{"formula": "lone Pt atom adsorbed on Mo(110) with both in-plane lattice constants expanded by 1.5%", "xc": "transition-state theory on RPBE with r²SCAN+rVV10's prefactor", "remark": "not checked against measurements", "hop frequency per pathway in the easiest direction at 25 °C [s⁻¹]": 5100, "hop frequency per pathway in the easiest direction at 100 °C [s⁻¹]": 230000, "hop frequency per pathway in the easiest direction at 250 °C [s⁻¹]": 1.8e+07, "hop frequency per pathway in the easiest direction at 400 °C [s⁻¹]": 2.1e+08}
{"formula": "Cl adatom on Rh(111)", "xc": "transition-state theory on RPBE with PBEsol's prefactor", "remark": "the same calculation in r2SCAN+rVV10 missed its lab check on barriers; only a scale, as the barrier is under 3 kT", "hop frequency per pathway in the easiest direction at 250 °C [s⁻¹]": 2.6e+11, "hop frequency per pathway in the easiest direction at 400 °C [s⁻¹]": 4.6e+11}
{"formula": "single tungsten adatom on the (111) surface of platinum with quarter-monolayer carbon coverage", "xc": "transition-state theory on r²SCAN+rVV10", "remark": "not checked against measurements; the program warned about an electronic state; the added element's arrangement is assumed", "hop frequency per pathway in the easiest direction at 25 °C [s⁻¹]": 1.5e-10, "hop frequency per pathway in the easiest direction at 100 °C [s⁻¹]": 5.3e-06, "hop frequency per pathway in the easiest direction at 250 °C [s⁻¹]": 0.81, "hop frequency per pathway in the easiest direction at 400 °C [s⁻¹]": 600}
{"formula": "a single V adatom on Cu(100)", "xc": "transition-state theory on PBEsol with r²SCAN+rVV10's prefactor", "remark": "the same calculation in r2SCAN+rVV10 missed its lab check on barriers", "hop frequency per pathway in the easiest direction at 25 °C [s⁻¹]": 3600, "hop frequency per pathway in the easiest direction at 100 °C [s⁻¹]": 230000, "hop frequency per pathway in the easiest direction at 250 °C [s⁻¹]": 2.6e+07, "hop frequency per pathway in the easiest direction at 400 °C [s⁻¹]": 3.5e+08}